Computed values

We ran DFT-PBEsol on RuPtAl₂ in Cmcm, No. 63 and found that its D(E) averaged from about 0.4 eV below to about 0.4 eV above E_F is 0.323 states/eV per atom and its total energy minus that of the P4/mmm configuration in which 67% of pairs are unlike is 37.69 meV atom⁻¹.